crystal  space group  system  measured  theory  remark  conduction-band effective mass [m0]
GeBi2Te4  R3m  -  -  optB88-vdW  doubtful  0.35
AlIn7P7As  Pm  (001) plane strained biaxially by +0.5%  -  r2SCAN  -  0.08
indium gallium phosphide InGa2P3  I-4m2  -  -  GLLB-SC  -  0.14
barium titanium tin oxide Ba2TiSnO6  Pmm2  (100) plane strained biaxially by -2.4%  -  PBE  -  0.37
β-quartz SiO2  -  -  SiO2 (amorphous): electron mass = 0.5 m_e (film, tunnelling effective mass, thermally grown thin oxide, Fowler-Nordheim tunnelling)  PBE+D3(BJ)  -  1.39
indium gallium zinc oxide InGaZnO4  R3m  +1% strain along the [11-20] axis, no transverse cell relaxation  unstrained InGaZnO4 (amorphous): electron mass = 0.34 m_e  PBE  -  0.17
BiInSb4Se6Te3  -  2D sheet, +4.8% equibiaxial in-plane strain  -  PBEsol  -  0.15
ordered Hf0.25Ti0.75O2  C2/m  under uniaxial strain of +0.75% in the [001] direction  -  GFN1-xTB (tight binding)  doubtful  1.31
CdZn4S4Se  R3m  -0.75% biaxial strain in the (0001) plane  -  PBE  -  0.15
hexagonal BN  -  (0001) plane strained biaxially by +1%  -  GFN1-xTB (tight binding)  -  0.72
rhombohedral CsGeCl3  R3m  -  -  LDA  -  0.39
Cd3Br4Cl2  P-1  (100) plane strained biaxially by -2.4%  -  r²SCAN+D3(BJ)  -  0.31
ordered Zr0.5Hf0.5O2  P-4m2  at a pressure of 3 GPa  -  PBE  -  0.86
Pb3LaTa3O12  R3m  -  -  PBEsol  -  0.70
NiWO4  P2/c  +2.4% uniaxial strain along [100]  -  PBE  -  0.95
Lu2F3Cl3  P-6m2  -  -  r²SCAN+rVV10  -  0.99